PBE run on orthorhombic MnSeO4 in Cmcm, orthorhombic finished: volumetric mass density = 4.01 g/cc, E_hull (compound itself excluded from the hull) = 304 meV/atom, cohesive energy = 4.09 eV per atom [experiment: density = 4.311 g/cm³ (α, NiSO4 type, X-ray density)]
r²SCAN run on cubic TiFeCo2 in Fm-3m, cubic finished: shear modulus μ = 104 GPa, E-modulus = 262 GPa
r2SCAN+U run on LiNiFe2F7 in P-1 finished: formation energy per atom = -2.56 eV per atom
r²SCAN run on orthorhombic LuNiB4 in Pbam, orthorhombic finished: formation energy per atom = -0.59 eV per atom
r2SCAN+U run on rhombohedral Cs3Mo2Cl9 in R3m, rhombohedral finished: volumetric mass density = 3.48 g/cc
an optimally tuned hybrid (PBE-based, with a spin-orbit correction) run on monoclinic Lu2HgF8 in Cm, monoclinic finished: excess of the minimum direct energy gap over Eg as predicted by the optimally tuned hybrid = 0.16 eV
HSE06 run on orthorhombic BiSc4O4Br in Imma, orthorhombic finished: theoretical energy band gap = 1.19 eV
r²SCAN run on rhombohedral Mg5Ir2Pt in R-3m, rhombohedral finished: cell volume per atom = 15.9 A^3/atom
HSEsol run on hexagonal KCdP in P-6m2, hexagonal finished: total magnetic moment per atom = 0.00 μ_B/atom
r²SCAN run on cubic Ca6PbBiO2 in Fm-3m, cubic finished: shear modulus μ = 38.2 GPa, E-modulus = 94 GPa
r²SCAN run on hexagonal CaNiO3 in P63mc, hexagonal finished: cell volume per atom = 11.2 A^3/atom
r2SCAN+rVV10 run on orthorhombic MgIn2Po4 in Imma, orthorhombic finished: formation energy per atom = -0.32 eV per atom
PBE run on rocksaline MgMoN2 finished: total magnetic moment per atom = 0.00 μ_B/atom
HSE06 run on rhombohedral InAlSb2 in R3m, rhombohedral finished: theoretical energy band gap = 1.08 eV
r²SCAN run on RhSi in P21/c finished: formation energy per atom = -0.82 eV per atom [experiment: RhSi (P213): formation enthalpy = -122.17 kJ/mol]
r²SCAN run on orthorhombic Pt2CoSi in Fmmm, orthorhombic finished: largest atomic magnetic moment = 1.58 μB, spontaneous magnetization = 0.00 T, magnitude of the spin polarization at the Fermi level = 0.0 %, E(lowest non-FM order) − E(FM) = -23 meV per magnetic atom
a study of an altermagnet's splitting in HSE06 (with r2SCAN+rVV10's k-mesh correction) run on monoclinic VTcI6 in Cc, monoclinic (remark: from a coarse k-mesh) finished: mean AM spin splitting at the HSE06 level = 0.091 eV
PBEsol run on trigonal ThTe2 in P-3m1, trigonal, compare: structure finished: volume calculated with the PBEsol functional = 38.72 A^3/atom, E_form at the PBEsol level = -1.059 eV per atom
r2SCAN+rVV10 run on monoclinic CuCl2 in C2/c, monoclinic finished: maximum spin polarization of the current over all directions = 0.0 %, maximum altermagnetic splitting ΔE_max = 0.00 eV, avg. altermagnetic splitting ΔE_avg = 0.000 eV, energy of the lowest non-altermagnetic order relative to the lowest altermagnetic order = -18.3 meV per magnetic atom
HSE06 run on tetragonal TlCu3S2 in P-42m, tetragonal finished: cell volume per atom = 26.3 A^3/atom
r2SCAN+rVV10 run on orthorhombic Rb2Pt3Te4 in Fmmm, orthorhombic finished: shear modulus μ = 9 GPa, E-modulus = 24 GPa
HSE06 run on orthorhombic RbYbI3 in Pnma, orthorhombic finished: theoretical energy band gap = 3.25 eV
PBE run on K2SiAs2 in Ibam finished: total magnetic moment per atom = 0.00 μ_B/atom
r²SCAN run on tetragonal KNb4O5F in P4/mmm, tetragonal finished: theoretical energy band gap = 0.00 eV